Simulation summary

According to r2SCAN+D3(BJ), neutral Sn(Al) in Ba3Al2Sn3 [P2_1/m] (32-atom simulation cell, with respect to the elemental phases) (remark: doubtful: it includes the strain energy of another functional's geometry) has a formation energy of -0.10 eV. According to r2SCAN+rVV10, neutral V(Pd) (site 2 of 5) in WMnPd14 [P4/mmm] (32-atom simulation cell, with respect to the elemental phases) has a formation energy of 1.64 eV.